Task: estimate the r²SCAN result for Si3Ge (P-4m2) with a substitutional Sb concentration of 2.5×10²⁰/cm³ (0.694% of Si lattice sites) (ordered alloy, periodic array of neutral dopants, site beside 2 Si and 2 Ge, at the undoped r2SCAN lattice, site symmetry mm2, no spin-orbit coupling) (remark: not checked against measurements; another form is close in energy, and other methods may prefer it).
Answer: energy of the conduction valley at 0.33 of the way from Γ to Z relative to the band edge (undoped host) 0.189 eV and change on doping in the energy of the conduction valley at 0.33 of the way from Γ to Z relative to the band edge 0.000 eV

Q: What does HSE06 on r²SCAN geometries give for Si3Ge (P-4m2) with a substitutional Sb concentration of 7.5×10²⁰/cm³ (6.25% of Ge lattice sites) (ordered alloy, neutral dopants in a periodic supercell, undoped r2SCAN lattice parameters, without SOC) (remark: not checked against measurements)?
A: The energy of the conduction valley at 0.33 of the way from Γ to Z relative to the band edge (undoped host) is 0.179 eV and the change on doping in the energy of the conduction valley at 0.33 of the way from Γ to Z relative to the band edge is 0.063 eV.

Q: What does r²SCAN give for Si3Ge (P-4m2) with P on 12.5% of the Ge sites (1.5×10²¹ cm⁻³) (ordered alloy, periodic array of neutral dopants, at the undoped r2SCAN lattice, no spin-orbit coupling) (remark: not checked against measurements)?
A: The energy of the conduction valley at 0.33 of the way from Γ to Z relative to the band edge (undoped host) is 0.189 eV and the change on doping in the energy of the conduction valley at 0.33 of the way from Γ to Z relative to the band edge is 0.032 eV.

Q: What does HSE06 on r²SCAN geometries give for P-4m2 Si3Ge doped with 1.5×10²¹ cm⁻³ Bi (12.5% of the Ge sites) (ordered alloy, neutral dopants in a periodic supercell, undoped r2SCAN lattice parameters, without SOC) (remark: not checked against measurements)?
A: The energy of the conduction valley at 0.33 of the way from Γ to Z relative to the band edge (undoped host) is 0.180 eV and the change on doping in the energy of the conduction valley at 0.33 of the way from Γ to Z relative to the band edge is 0.242 eV.

Task: estimate the LAK on r²SCAN geometries result for Si3Ge (P-4m2) with 4.17% of the Si atoms replaced by P (1.5×10²¹ cm⁻³) (ordered alloy, periodic array of neutral dopants, site beside 4 Si, at the undoped r2SCAN lattice, site symmetry -42m, no spin-orbit coupling) (remark: not checked against measurements; another form is close in energy, and other methods may prefer it).
Answer: energy of the conduction valley at 0.33 of the way from Γ to Z relative to the band edge (undoped host) 0.156 eV and change on doping in the energy of the conduction valley at 0.33 of the way from Γ to Z relative to the band edge -0.065 eV

Task: estimate the TASK on r²SCAN geometries result for Si3Ge (P-4m2) with a substitutional As concentration of 3.8×10²⁰/cm³ (3.12% of Ge lattice sites) (ordered alloy, neutral dopants in a periodic supercell, undoped r2SCAN lattice parameters, without SOC) (remark: not checked against measurements).
Answer: energy of the conduction valley at 0.33 of the way from Γ to Z relative to the band edge (undoped host) 0.254 eV and change on doping in the energy of the conduction valley at 0.33 of the way from Γ to Z relative to the band edge 0.058 eV

Q: What does TASK on r²SCAN geometries give for Si3Ge (P-4m2) with B on 2.08% of the Si sites (7.5×10²⁰ cm⁻³) (ordered alloy, periodic array of neutral dopants, site beside 4 Si, at the undoped r2SCAN lattice, site symmetry -42m, no spin-orbit coupling) (remark: not checked against measurements; another form is close in energy, and other methods may prefer it)?
A: The energy of the conduction valley at 0.33 of the way from Γ to Z relative to the band edge (undoped host) is 0.254 eV and the change on doping in the energy of the conduction valley at 0.33 of the way from Γ to Z relative to the band edge is 0.039 eV.

Task: estimate the LAK on r²SCAN geometries result for Si3Ge (P-4m2) with P on 0.694% of the Si sites (2.5×10²⁰ cm⁻³) (ordered alloy, periodic array of neutral dopants, site beside 4 Si, at the undoped r2SCAN lattice, site symmetry -42m, no spin-orbit coupling) (remark: not checked against measurements; another form is close in energy, and other methods may prefer it).
Answer: energy of the conduction valley at 0.33 of the way from Γ to Z relative to the band edge (undoped host) 0.156 eV and change on doping in the energy of the conduction valley at 0.33 of the way from Γ to Z relative to the band edge -0.024 eV

Task: estimate the LAK on r²SCAN geometries result for Si3Ge (P-4m2) with a substitutional Te concentration of 2.5×10²⁰/cm³ (2.08% of Ge lattice sites) (ordered alloy, neutral dopants in a periodic supercell, undoped r2SCAN lattice parameters, without SOC) (remark: not checked against measurements; its carriers are neither clearly free nor bound).
Answer: energy of the conduction valley at 0.33 of the way from Γ to Z relative to the band edge (undoped host) 0.156 eV

Task: estimate the r²SCAN result for P-4m2 Si3Ge doped with 1.5×10²¹ cm⁻³ Sn (4.17% of the Si sites) (ordered alloy, periodic array of neutral dopants, site beside 2 Si and 2 Ge, at the undoped r2SCAN lattice, site symmetry mm2, no spin-orbit coupling) (remark: not checked against measurements; another form is close in energy, and other methods may prefer it).
Answer: energy of the conduction valley at 0.33 of the way from Γ to Z relative to the band edge (undoped host) 0.189 eV and change on doping in the energy of the conduction valley at 0.33 of the way from Γ to Z relative to the band edge 0.005 eV

Q: What does HSE06 on r²SCAN geometries give for P-4m2 Si3Ge doped with 1.5×10²¹ cm⁻³ N (12.5% of the Ge sites) (ordered alloy, periodic array of neutral dopants, at the undoped r2SCAN lattice, site symmetry m, no spin-orbit coupling) (remark: not checked against measurements; another form is close in energy, and other methods may prefer it)?
A: The energy of the conduction valley at 0.33 of the way from Γ to Z relative to the band edge (undoped host) is 0.180 eV.

Task: estimate the LAK on r²SCAN geometries result for Si3Ge (P-4m2) with C on 6.25% of the Ge sites (7.5×10²⁰ cm⁻³) (ordered alloy, periodic array of neutral dopants, at the undoped r2SCAN lattice, no spin-orbit coupling) (remark: not checked against measurements).
Answer: energy of the conduction valley at 0.33 of the way from Γ to Z relative to the band edge (undoped host) 0.156 eV and change on doping in the energy of the conduction valley at 0.33 of the way from Γ to Z relative to the band edge -0.027 eV

Task: estimate the TASK on r²SCAN geometries result for Si3Ge (P-4m2) with P on 1.56% of the Ge sites (1.9×10²⁰ cm⁻³) (ordered alloy, periodic array of neutral dopants, at the undoped r2SCAN lattice, no spin-orbit coupling) (remark: not checked against measurements).
Answer: energy of the conduction valley at 0.33 of the way from Γ to Z relative to the band edge (undoped host) 0.254 eV and change on doping in the energy of the conduction valley at 0.33 of the way from Γ to Z relative to the band edge 0.015 eV

Q: What does TASK on r²SCAN geometries give for Si3Ge (P-4m2) with C on 4.17% of the Si sites (1.5×10²¹ cm⁻³) (ordered alloy, periodic array of neutral dopants, site beside 4 Si, at the undoped r2SCAN lattice, site symmetry -42m, no spin-orbit coupling) (remark: not checked against measurements; another form is close in energy, and other methods may prefer it)?
A: The energy of the conduction valley at 0.33 of the way from Γ to Z relative to the band edge (undoped host) is 0.254 eV and the change on doping in the energy of the conduction valley at 0.33 of the way from Γ to Z relative to the band edge is 0.073 eV.

Task: estimate the TASK on r²SCAN geometries result for Si3Ge (P-4m2) with Ga on 4.17% of the Si sites (1.5×10²¹ cm⁻³) (ordered alloy, periodic array of neutral dopants, site beside 2 Si and 2 Ge, at the undoped r2SCAN lattice, site symmetry mm2, no spin-orbit coupling) (remark: not checked against measurements; another form is close in energy, and other methods may prefer it).
Answer: energy of the conduction valley at 0.33 of the way from Γ to Z relative to the band edge (undoped host) 0.254 eV and change on doping in the energy of the conduction valley at 0.33 of the way from Γ to Z relative to the band edge -0.001 eV

Task: estimate the TASK on r²SCAN geometries result for Si3Ge (P-4m2) with In on 2.08% of the Si sites (7.5×10²⁰ cm⁻³) (ordered alloy, periodic array of neutral dopants, site beside 2 Si and 2 Ge, at the undoped r2SCAN lattice, site symmetry mm2, no spin-orbit coupling) (remark: not checked against measurements; another form is close in energy, and other methods may prefer it).
Answer: energy of the conduction valley at 0.33 of the way from Γ to Z relative to the band edge (undoped host) 0.254 eV and change on doping in the energy of the conduction valley at 0.33 of the way from Γ to Z relative to the band edge 0.006 eV